{"compound": "B at a subsurface interstitial site of the Al/Ru-terminated RuAl(110) surface", "system": "1.3 B atoms/nm², most stable site up to 2.15 Å deep", "method": "RPBE on rescaled rev-vdW-DF2 geometries", "remark": "the same calculation in rev-vdW-DF2 missed its lab check on pure metals", "energy of absorption per B atom from BH3 gas with release of 3/2 H2 gas (negative if exothermic) [eV]": -0.53, "E_rel with respect to B_ads [eV]": 0.54}
{"compound": "surface-hydroxylated (0001) α-Al2O3 (areal density of bridging OH = 15.3 nm⁻²)", "system": "Si atom (in a molecule with no bond to the surface; bonded to H and 3 N) of intact adsorbed SiH(NMe2)3, coverage 0.73 per nm²", "method": "HSE06 ΔSCF on r²SCAN+rVV10 geometries", "remark": "its lab check passed, but had no case like this", "Si 2p3/2 binding energy (referenced to the vacuum level of the adsorbate-free surface, calibrated to one measured line) [eV]": 105.38}
{"compound": "BN", "space_group": "F-43m", "system": "vacancy of N, net spin 0 μB at charge +1 and 1 μB at charge 0", "method": "HSE06 + one-dimensional multiphonon theory", "remark": "the carrier changes its orbital on the way; from an extrapolated curve; other routes probably dominate; such values missed their lab check badly, and real capture can be far faster", "σn(T = 300 K) for direct multiphonon capture of an electron at a defect of charge +1 [cm²]": 2.9e-16, "σn(T = 150 K) for direct multiphonon capture of an electron at a defect of charge +1 [cm²]": 5.6e-16, "σn(T = 450 K) for direct multiphonon capture of an electron at a defect of charge +1 [cm²]": 2e-16, "electron capture coefficient Cn at 300 K by direct multiphonon capture, initial charge state +1 [cm³/s]": 5.2e-09, "Ea of the electron capture cross section around 300 K, defect initially in charge state +1 [eV]": -0.02}
{"compound": "InP (indium monophosphide)", "system": "sulfur–oxygen defect pair (SP–OP), charge +1, spin 1/2, about Cs symmetry, nucleus: In with 1 O at 2.31 Å, 2 P at 2.58 Å and 1 S at 2.72 Å, with the most spin", "method": "DD-PBE0 on HSE06 geometries", "remark": "this charge is never the stable one", "Voronoi atomic spin population ρ [electrons]": 0.141}
{"compound": "the reaction RuCl4(g) + 2 H2O(g) → Ru(s) + O2(g) + 4 HCl(g)", "method": "CCSD(T) with measured sublimation enthalpies", "ΔHr at 298 K [eV]": 2.10}
{"compound": "ZnSe (zinc monoselenide)", "system": "hydrogen–vacancy defect pair (H_i–V_Se), charge -1, atom: Se with 4 Zn at 2.43 to 2.86 Å, 3.7 Å from the defect", "method": "r²SCAN", "remark": "the vacancy's electrons may be shared out unevenly", "QTAIM atomic charge of Se in the ground state [e]": -0.81, "Se Bader charge variation ΔQ with respect to the perfect lattice [e]": -0.01}
{"compound": "A-lanthanum sesquioxide", "system": "hydrogen–silicon defect pair (H_i–Si_La), charge +1, spin 1/2, about C1 symmetry, nucleus: Si with 4 O at 1.64 to 1.67 Å, part of the defect, 4.07 Å from the atom with the most spin", "method": "PBEsol on HSE06 geometries", "remark": "this charge is never the stable one; probably depends on the cell's size; the isotropic part lacks core polarization", "isotropic ²⁹Si hyperfine parameter A_iso [MHz]": -13.5, "²⁹Si anisotropic HFCC A_aniso (A∥ = A_iso + 2A_aniso) [MHz]": -0.17}
{"compound": "amorphous phase of In-Ga-Zn-O with 5:1:6 cation stoichiometry", "system": "Zn atom (bonded to 4 O; 3.75 Å from the defect) at an O vacancy with one H 2.7 Å away (charge -1; as H on metal; the missing O was bonded to 2 In and 2 Zn; the metals nearest to the vacant site are In at 1.7 Å, Zn at 1.9 Å, In at 2.0 Å, Zn at 2.7 Å and Ga at 3.6 Å)", "method": "r²SCAN", "remark": "not checked against measurements; a learned potential made the glass; it may ionize in a larger cell; metals trap two of the electrons, and in HSE06 such forms are almost never as stable as charge +1; without the cell's charged background, about 0.2 eV higher per unit of positive charge; with the core hole its sign may differ", "initial-state Zn 1s binding energy relative to the average for zinc in the defect-free film [eV]": 0.10, "Zn 1s binding energy shift in the initial-state approximation, relative to the same atom without the defect [eV]": -0.03}